DFT results

[PET-MAD-S 1.6 (machine-learned potential)] Ga5P2As2Sb in Cm (remark: without LO-TO splitting): highest phonon wavenumber at q = 0 (without LO–TO splitting) = 350 cm-1
[EAM (force field)] Fe2PtPd in Pmmm (remark: without LO-TO splitting): highest phonon wavenumber at q = 0 (without LO–TO splitting) = 244 cm-1
[DFT-PBE] Y2ScInN4 in Cm (remark: without LO-TO splitting): highest phonon wavenumber at q = 0 (without LO–TO splitting) = 570 cm-1
[PET-OMAD-S (machine-learned potential)] Ga3Al2AsSb4 in Cm (remark: without LO-TO splitting): highest phonon wavenumber at q = 0 (without LO–TO splitting) = 329 cm-1